DFT results

With PBEsol, for the best-conducting or the mean polarisation, we obtain for tetragonal BaPtBi3 (space group I4mm) (wavelength: 633, thickness: 10) (remark: above a zero of ε1 at 0.65 eV that is too damped to count) an energy of the lowest-lying plasmon mode for the most conducting or the mean polarization of 10.50 eV. Calculations on tetragonal Ni3GaAl3Si2 (space group I-4m2) (wavelength: 633, thickness: 10) with PBE, for the best-conducting or the mean polarisation yield an energy of the lowest-lying plasmon mode for the most conducting or the mean polarization of 1.91 eV. Calculations on Ti4AlSiC2 (space group P-6m2) with r2SCAN, for the best-conducting or the mean polarisation yield an energy of the lowest-lying plasmon mode for the most conducting or the mean polarization of 17.09 eV. With r2SCAN, for the best-conducting or the mean polarisation, we obtain for Ti2AlC MAX phase an energy of the lowest-lying plasmon mode for the most conducting or the mean polarization of 16.83 eV. Calculations on h-ScRuSi with r2SCAN, for the best-conducting or the mean polarisation yield an energy of the lowest-lying plasmon mode for the most conducting or the mean polarization of 19.53 eV. With r2SCAN+rVV10, for the best-conducting or the mean polarisation, we obtain for trigonal CaZr2S3 (space group P-3m1) (remark: above a zero of ε1 at 3.15 eV that is too damped to count) an energy of the lowest-lying plasmon mode for the most conducting or the mean polarization of 19.42 eV. With r2SCAN, for the best-conducting or the mean polarisation, we obtain for rhombohedral Cs2MoAs2 (space group R-3) (remark: above a zero of ε1 at 0.62 eV that is too damped to count) an energy of the lowest-lying plasmon mode for the most conducting or the mean polarization of 7.86 eV. With r2SCAN, for the best-conducting or the mean polarisation, we obtain for trigonal Ca6Ni2Si (space group P-3m1) an energy of the lowest-lying plasmon mode for the most conducting or the mean polarization of 4.09 eV. With r2SCAN, for the best-conducting or the mean polarisation, we obtain for trigonal Li5Zr2N4 (space group P-3m1) an energy of the lowest-lying plasmon mode for the most conducting or the mean polarization of 1.47 eV. With PBEsol, for the best-conducting or the mean polarisation, we obtain for tetragonal Li2Pt2B (space group P4/mbm) (wavelength: 633, thickness: 10) an energy of the lowest-lying plasmon mode for the most conducting or the mean polarization of 1.14 eV. With r2SCAN, for the best-conducting or the mean polarisation, we obtain for hexagonal LiAuAl (space group P63/mmc) an energy of the lowest-lying plasmon mode for the most conducting or the mean polarization of 10.89 eV. With r2SCAN, for the best-conducting or the mean polarisation, we obtain for Ca3Pd7B2 (space group R-3m) an energy of the lowest-lying plasmon mode for the most conducting or the mean polarization of 9.32 eV. Calculations on BaAl6Ge2 (space group P4/mmm) with r2SCAN, for the best-conducting or the mean polarisation yield an energy of the lowest-lying plasmon mode for the most conducting or the mean polarization of 13.18 eV. With r2SCAN, for the best-conducting or the mean polarisation, we obtain for Rh4AgIn24Sn4 (space group P4/m) (wavelength: 633, thickness: 10) an energy of the lowest-lying plasmon mode for the most conducting or the mean polarization of 12.16 eV. With r2SCAN+rVV10, for the best-conducting or the mean polarisation, we obtain for CsCl-type HgTe an energy of the lowest-lying plasmon mode for the most conducting or the mean polarization of 11.35 eV. Calculations on tetragonal NaCa4Pb13Sb2 (space group P4/m) with r2SCAN, for the best-conducting or the mean polarisation yield an energy of the lowest-lying plasmon mode for the most conducting or the mean polarization of 12.80 eV. Calculations on tetragonal PbThTe (space group I4/mmm) (wavelength: 1550, thickness: 10) with r2SCAN+rVV10, for the best-conducting or the mean polarisation (remark: above a zero of ε1 at 1.44 eV that is too damped to count) yield an energy of the lowest-lying plasmon mode for the most conducting or the mean polarization of 15.47 eV. Calculations on orthorhombic Hg3I (space group Fdd2) with r2SCAN+rVV10, for the best-conducting or the mean polarisation (remark: above a zero of ε1 at 2.93 eV that is too damped to count) yield an energy of the lowest-lying plasmon mode for the most conducting or the mean polarization of 10.63 eV. Calculations on hexagonal Ca3PdGa5 (space group P-62m) with r2SCAN, for the best-conducting or the mean polarisation yield an energy of the lowest-lying plasmon mode for the most conducting or the mean polarization of 12.70 eV. With r2SCAN+rVV10, for the best-conducting or the mean polarisation, we obtain for rhombohedral HgIn2NbF6 (space group R-3) an energy of the lowest-lying plasmon mode for the most conducting or the mean polarization of 4.93 eV. With r2SCAN, for the best-conducting or the mean polarisation, we obtain for CaSn (space group Cmcm) an energy of the lowest-lying plasmon mode for the most conducting or the mean polarization of 0.76 eV. With PBE, for the best-conducting or the mean polarisation, we obtain for cubic ScMgCu4 (space group F-43m) (wavelength: 633, thickness: 10) an energy of the lowest-lying plasmon mode for the most conducting or the mean polarization of 11.70 eV. Calculations on orthorhombic YRh3Si2 (space group Imma) with r2SCAN+rVV10, for the best-conducting or the mean polarisation yield an energy of the lowest-lying plasmon mode for the most conducting or the mean polarization of 19.34 eV. Calculations on trigonal ZnBN (space group P-3m1) with r2SCAN+rVV10, for the best-conducting or the mean polarisation yield an energy of the lowest-lying plasmon mode for the most conducting or the mean polarization of 1.69 eV.